Calculated properties

mTASK run on chalcopyrite copper gallium disulfide, Pd_{Cu}, 1-in-8 replacement finished: net μ_spin per cell = 1 μ_B, maximum spin magnetic moment on a single atom = 0.459 μ_B
r²SCAN+D3(BJ)-ATM run on zinc-blende ZnS (space group F-43m), Pt substituting for Zn, 1 in 16 finished: net μ_spin per cell = 2 μ_B, maximum spin magnetic moment on a single atom = 0.846 μ_B